First-principles data

Task: estimate the r2SCAN+rVV10 result for the ligand transfer Cl* + Hhfac → hfac* + HCl, which hands hfac to the added Co atom (originally bonded to 4 Cl) on CoCl2(10-14) with one added CoCl2 unit (A = 1.49 nm² per surface cell).
Answer: new O–Co bond length in the product 1.94 angstrom